{"compound": "LaRhZn", "space_group": "Pnma", "system": "(101) surface", "method": "PET-MAD, on a structure that it relaxed and DFT didn't", "E_ads(C) (MLIP relaxation and energy) [eV]": 2.06}
{"compound": "Rh1 Sn2 Y1(010)", "space_group": "#63", "method": "learned potential, on a structure that it relaxed and DFT didn't", "E_ads(C) (MLIP relaxation and energy) [eV]": 3.22, "MLIP adsorption energy of CH3 (MLIP-relaxed structure) [eV]": 1.29, "ΔE_ads(C) − ΔE_ads(CH3) (MLIP energies, MLIP-relaxed geometry) [eV]": 1.92}
{"compound": "Ir1 La1 Sn2 Zn1(001)", "space_group": "#129", "method": "learned potential, on a structure that it relaxed and DFT didn't", "E_ads(C) (MLIP relaxation and energy) [eV]": 3.44, "MLIP adsorption energy of CH3 (MLIP-relaxed structure) [eV]": 0.70, "ΔE_ads(C) − ΔE_ads(CH3) (MLIP energies, MLIP-relaxed geometry) [eV]": 2.75}
{"compound": "In1 Pt2 Sn1(001)", "space_group": "#59", "method": "PET-MAD, on a structure that it relaxed and DFT didn't", "E_ads(C) (MLIP relaxation and energy) [eV]": 4.21, "MLIP adsorption energy of CH3 (MLIP-relaxed structure) [eV]": 0.58, "ΔE_ads(C) − ΔE_ads(CH3) (MLIP energies, MLIP-relaxed geometry) [eV]": 3.63}
{"compound": "Cu1 Ni1 Ti1(110)", "space_group": "#107", "method": "PET-MAD, on a structure that it relaxed and DFT didn't", "E_ads(C) (MLIP relaxation and energy) [eV]": 1.95, "E_ads(O) (MLIP relaxation and energy) [eV]": -1.33, "adsorption energy of C relative to that of O from a machine-learned potential (structures relaxed with the same potential) [eV]": 3.28}
{"compound": "MgPt2Zn", "space_group": "P4/mmm", "system": "(110) surface", "method": "PET-MAD, on a structure that it relaxed and DFT didn't", "E_ads(C) (MLIP relaxation and energy) [eV]": 2.29, "MLIP adsorption energy of CH3 (MLIP-relaxed structure) [eV]": 0.45, "ΔE_ads(C) − ΔE_ads(CH3) (MLIP energies, MLIP-relaxed geometry) [eV]": 1.83}
{"compound": "MoNiSi", "space_group": "Pnma", "system": "(210) surface", "method": "learned potential, on a structure that it relaxed and DFT didn't", "E_ads(C) (MLIP relaxation and energy) [eV]": 2.17, "E_ads(O) (MLIP relaxation and energy) [eV]": -0.82, "adsorption energy of C relative to that of O from a machine-learned potential (structures relaxed with the same potential) [eV]": 3.00}
{"compound": "Fe1 P1 W1(010)", "space_group": "#62", "method": "learned potential, on a structure that it relaxed and DFT didn't", "E_ads(C) (MLIP relaxation and energy) [eV]": 0.83, "E_ads(O) (MLIP relaxation and energy) [eV]": -1.86, "adsorption energy of C relative to that of O from a machine-learned potential (structures relaxed with the same potential) [eV]": 2.69}
{"compound": "molybdenum diarsenide(20-1)", "space_group": "#12", "method": "PET-MAD, on a structure that it relaxed and DFT didn't", "E_ads(C) (MLIP relaxation and energy) [eV]": 2.97, "E_ads(O) (MLIP relaxation and energy) [eV]": 0.76, "adsorption energy of C relative to that of O from a machine-learned potential (structures relaxed with the same potential) [eV]": 2.21}
{"compound": "gadolinium nickel borocarbide(112)", "space_group": "#139", "method": "learned potential, on a structure that it relaxed and DFT didn't", "E_ads(C) (MLIP relaxation and energy) [eV]": 2.65}
{"compound": "MoNiB", "space_group": "Cmcm", "system": "(010) surface", "method": "learned potential, on a structure that it relaxed and DFT didn't", "E_ads(C) (MLIP relaxation and energy) [eV]": 1.45, "E_ads(O) (MLIP relaxation and energy) [eV]": -0.44, "adsorption energy of C relative to that of O from a machine-learned potential (structures relaxed with the same potential) [eV]": 1.89}
{"compound": "L12 TaIr3", "space_group": "Pm-3m", "system": "(111) surface", "method": "PET-MAD, on a structure that it relaxed and DFT didn't", "E_ads(C) (MLIP relaxation and energy) [eV]": 1.28, "E_ads(O) (MLIP relaxation and energy) [eV]": -0.55, "adsorption energy of C relative to that of O from a machine-learned potential (structures relaxed with the same potential) [eV]": 1.83}